compound	space group	functional	remark	mixing energy relative to Ba2TiSnO6 and Sr2TiSnO6 in the Fm-3m structure [meV atom⁻¹]
BaSrTiSnO6	F-43m	PBEsol	doubtful: the cell and its end members may not have kept one structure	4.017